Computed values

* ScSbSeTe2 (P2_1/m), -4.5% biaxial strain parallel to (001): PBE+D3(BJ) direction-averaged hole mass m_h (harmonic mean) 0.372 m₀, E_strained − E_unstrained 31.27 meV atom⁻¹, mean biaxial stress (tension positive) -4.060 GPa
* ordered BaZr0.5Ti0.5O3 (P4/mmm), +1% [001] uniaxial strain: PET-OMAD-S (machine-learned potential) E_strained − E_unstrained 1.050 meV atom⁻¹, uniaxial stress (+ tensile, − compressive) 2.457 GPa
* ordered K0.5Li0.5Ta0.5Nb0.5O3 (R3): PBE (remark: doubtful: it includes the strain energy of another functional's geometry) enthalpy of formation -2.55 eV/atom
* Bi2SbTe3 (P-3m1): rev-vdW-DF2 (remark: doubtful) density of states N(E) averaged over approximately E_F ± 0.2 eV 0.688 states/eV per atom
* CsRbFe4As4 (Cmmm), -1.2% biaxial strain in the (100) plane: PET-OMat-S (machine-learned potential) atomic volume 21.4 Å³ per atom
* TaHf2S4Se2 (P-3m1): PBE+D3(BJ) mass density 7.113 g/cm^3, mean nearest-neighbour distance 2.545 angstrom, lattice constant a 3.553 angstrom, average distance from the Hf site to its 6 nearest neighbors 2.584 angstrom
* MoCrN2 (P6_3/mmc), +2.4% biaxial strain parallel to (0001): optB88-vdW atomic volume 9.4 Å³ per atom
* AlYLa2O6 (P4/mmm): MACE-MPA-0 (machine-learned potential) lowest zone-centre optic mode frequency (negative when imaginary) -254.5 cm^-1
* demicheleite-(Cl) (BiSCl), +0.5% biaxial strain parallel to (001): r2SCAN+D3(BJ) longest center-to-vertex distance in the Cl coordination polyhedron 2.906 angstrom, ε_zz (z normal to the (001) plane) -0.766 %
* HfZr5N6 (C2/m): PET-MAD-S 1.6 (machine-learned potential) bulk modulus 209 GPa
* BaSc2TiO6 (R32): PBE (remark: doubtful) direction-averaged hole mass m_h (harmonic mean) 1.621 m₀
* ZrTe2 (P-3m1), +2.25% biaxial strain parallel to (0001): r2SCAN+rVV10 density of states N(E) averaged over approximately E_F ± 0.2 eV 0.157 states/eV per atom, average electron speed at the Fermi level 3.320 10⁵ m/s, E_strained − E_unstrained 7.967 meV atom⁻¹, mean biaxial stress (tension positive) 1.772 GPa